When Si2Cl6* → 2 SiCl3* over Si-precovered, Si-terminated CoSi2(111) at an extra Si density of 16.1 nm⁻² (1.12 nm² cell) is calculated with optB88-vdW//rev-vdW-DF2 (remark: the same calculation in rev-vdW-DF2 missed its lab check on clean surfaces' barriers; a lower path, on which other bonds change too, may exist; only an estimate, as no saddle converged), the activation barrier relative to the adsorbed reactant is 1.40 eV and the transition-state energy relative to the gas-phase reactant is 0.77 eV.

We ran LAK on r2SCAN geometries on an O atom (bonded to 3 In; 2.74 Å from the defect) at an O vacancy holding two H (charge 0; as two H on metals; the missing O was bonded to 2 In and 2 Ga; nearest metals Ga at 1.6 Å, Ga at 1.9 Å, In at 2.9 Å, In at 3.4 Å and In at 3.5 Å) in amorphous In-Ga-Zn oxide (In:Ga:Zn = 3:2:1) (remark: such values missed their lab check; a learned potential made the glass; includes a lasting rearrangement of the glass) and found that its electric quadrupole coupling constant C_Q of the O-17 nucleus is 5.82 MHz.

We ran ωB97M-V with measured sublimation enthalpies on the reaction CoH(PF3)4(g) + 7/6 (CH3)2NNH2(g) → Co(s) + 4 PF3(g) + HCN(g) + 4/3 CH4(g) + 4/3 NH3(g) (remark: this method missed its lab check) and found that its ΔH(298 K) of reaction is -0.37 eV.

When an extra Mg atom in amorphous SiOCN with 11% H (charge +1, Fermi level at mid-gap, mean over cells' lowest sites) is calculated with r2SCAN (remark: not checked against measurements; the glass is a bond-switching model; charge or spin leaves the guest in some cells; the glass settled further in some cells), the heat of solution relative to bulk Mg is 0.25 eV and the solution energy relative to a free magnesium atom is -1.46 eV.

We ran r2SCAN on an In atom (bonded to 6 O at 2.12 to 2.32 Å) in amorphous oxide with a metal composition of In:Ga:Zn = 5:1:6 (defect-free, quenched sample 7) (remark: such values missed their lab check, which had only other elements; a learned potential made the glass) and found that its ¹¹⁵In NQCC (C_Q) is 225 MHz and its electric field gradient asymmetry parameter is 0.18.

We ran RPBE//rev-vdW-DF2 on SiHCl3* dissociation to SiHCl2* + Cl* on the (10-12) face of Si-terminated TaSi2 carrying 7.9 CH3O per nm² (1.53 nm² cell) (remark: the layer has a lower arrangement that the search missed; the surface itself rearranges; counts from the reactant's rearranged layer; the top may be too high, as its layer is in a higher form than the reactant's; the search may have missed a lower arrangement of the layer; may include a further rebuilding of the surface; the barrier may be too low, as DFT didn't follow the whole path; the top lies below the separated reactants or products) and found that its transition-state energy relative to the gas-phase reactant is 1.44 eV.

We ran r2SCAN+rVV10 on the band of the rock of SiH3 bonded to O (2 modes per cell) at the reacting site after the step O-H* + SiH3(NiPr2) → O-SiH3* + HNiPr2 on α-cristobalite SiO2(101) with 4.9 single silanols per nm² (1.6 nm² cell) (remark: the product may have lower forms; less sure, as it couples to atoms that were held) and found that its portion of the band attributable to the stated motion is 65 %.

When the fluorinated (110) face of rutile-phase GeO2 with, per square nanometer, 5.6 terminal and 5.6 bridging fluorine atoms and an additional 7.5 adsorbed HF (1.07 nm² cell) is calculated with r2SCAN+rVV10 (remark: a rebuilt layer, which a real surface needn't reach; from a provisional projection; sensitive to the slab's thickness), the average ICOHP of the intact O–Ge back bonds before surface modification (lifted surface O bonded to 2 added H) is -6.38 eV and the average ICOHP of the intact O–Ge back bonds after modification for a lifted surface O atom bonded to 2 added H is -5.13 eV.

When NF3 on GaN(0001) with the top Ga atoms 75% NH2- and 25% NH3-covered (coverage 0.95 per nm², intact) is calculated with r2SCAN+rVV10 (remark: the slab has an unscreened polarization field), the d_min(N_ads···H_surf), nonbonded is 2.74 Å and the maximum change in F–N bond length upon adsorption is 0.009 Å.

We ran HSE06 on a vacancy–hydrogen defect pair (V_P–H_i) in GaP (gallium phosphide) (charge +1, spin 1/2, about Cs symmetry, nucleus: P with 4 Ga at 2.34 to 2.36 Å, 2.34 Å from the atom with the most spin) (remark: this charge is never the stable one; the isotropic part lacks core polarization) and found that its eigenvalue of A(³¹P) closest to zero is 81.7 MHz, its intermediate-magnitude principal value of the ³¹P hyperfine tensor is 85.8 MHz and its ³¹P HFC Azz (principal value of largest magnitude) is 144 MHz.

When H at an interstitial site in amorphous In-Al-Zn oxide (In:Al:Zn = 3:1:2 at. ratio) (charge +1, as a hydroxyl whose O is bonded to In at 2.25 Å, In at 2.26 Å, In at 2.42 Å, with the next O 1.96 Å from H) is calculated with r2SCAN (remark: a learned potential made the glass; this method's wavenumbers just missed their lab check), the harmonic O-H stretching frequency is 3386 1/cm, the O–H bond length is 0.984 Å and the QB(H) is 0.60 e.

We ran r2SCAN on SnS-type Janus monolayer Sn2SeTe having Sn–Se atoms on the top face and Sn–Te atoms on the bottom face (in a form that is relaxed from a start with the two planes slid opposite ways, and the metals close together between the chalcogens, on the polar form's lattice) (remark: not checked against measurements) and found that its total energy with respect to the polar structure is 78.72 meV per 4-atom cell.